First-principles data

According to G0W0@HSE06, triclinic Ag2CuSO3F4 (P1) (start: HSE06) has a G₀W₀(HSE06) fundamental gap of 5.46 eV, a G0W0/HSE06 lowest spin-allowed direct bandgap of 5.66 eV, a CBM spin splitting ΔE_CBM (G₀W₀/HSE06) of 0.00 eV and an energy separation between spin-up and spin-down valence band maxima from one-shot GW on HSE06 of 0.23 eV.